Simulation summary

| crystal | space group | method | hole effective mass along [010] [mₑ] | hole eff. mass (a direction) [mₑ] |
|---|---|---|---|---|
| CaGaO2Br | C2/m | r2SCAN meta-GGA | 0.66 | 4.9 |